Calculated properties

## gallium nitride, Ga(N), charge +3, spin 1/2, about Cs symmetry, nucleus: N with 4 Ga at 1.85 to 1.97 Å, 3.49 Å from the atom with the most spin, mean of 2 alike
HSE06 hybrid DFT results
remark: this charge is never the stable one
isotropic ¹⁴N hfcc: 6.56 MHz
axial part b of the ¹⁴N hyperfine interaction (A∥ = a_iso + 2b): 1.56 MHz
¹⁴N nuclear quadrupole coupling constant: 0.71 MHz
quadrupolar asymmetry parameter η_Q: 0.24
∫(ρ↑ − ρ↓) dV over the atom's Voronoi cell: 0.031 electrons
integrated s spin density inside the atomic PAW sphere: 0.003 electrons

## beta-Si3N4 (P63/m), Al on Si's site next to a vacancy of N, charge -1, spin 1/2, on the N site with 3 Si at a mean 1.73 Å, about Cs symmetry, nucleus: N with 3 Si at 1.74 to 1.78 Å, 1.78 Å from the atom with the most spin
r2SCAN on HSE06 geometries results
remark: in a test radical the isotropic part was over 25% off the all-electron value
isotropic ¹⁴N hfcc: 9.64 MHz
axial part b of the ¹⁴N hyperfine interaction (A∥ = a_iso + 2b): 0.76 MHz

## aluminum nitride, P(Al), charge -3, spin 1/2, about C1 symmetry, nucleus: N with 4 Al at 1.85 to 1.94 Å, 3.07 Å from the atom with the most spin
HSE06 hybrid DFT results
remark: this charge is never the stable one
isotropic ¹⁴N hfcc: 15.8 MHz
axial part b of the ¹⁴N hyperfine interaction (A∥ = a_iso + 2b): 1.89 MHz
¹⁴N nuclear quadrupole coupling constant: -0.26 MHz
quadrupolar asymmetry parameter η_Q: 0.31
∫(ρ↑ − ρ↓) dV over the atom's Voronoi cell: 0.043 electrons
integrated s spin density inside the atomic PAW sphere: 0.005 electrons

## Si2N2O (Cmc21), vacancy of Si, charge +1, spin 1/2, about C1 symmetry, nucleus: N with 2 N at 1.29 to 1.31 Å, part of the defect, 2.8 Å from the atom with the most spin
PBEsol on HSE06 geometries results
remark: the state is in doubt
isotropic ¹⁴N hfcc: 0.40 MHz
axial part b of the ¹⁴N hyperfine interaction (A∥ = a_iso + 2b): 0.20 MHz
¹⁴N nuclear quadrupole coupling constant: -5.99 MHz
∫(ρ↑ − ρ↓) dV over the atom's Voronoi cell: 0.002 electrons